compound  case  method  remark  net Bader charge per unit area of the lower Mo3Si [e/nm²]  net sheet charge density of the TiN (Bader partitioning) [e/nm²]  net Bader charge per unit area of the upper Mo3Si [e/nm²]
the Mo-terminated A15 Mo3Si(001) / 7 atomic planes of N-terminated rock-salt TiN(111) / Mo-terminated A15 Mo3Si(001) junction  listed from the bottom up, matched at 3:10:3 surface cells, strained by up to 3.9%, close-packed rows parallel  DFT-r2SCAN  an idealized interface; a lower structure may exist  9.5  -19.2  9.6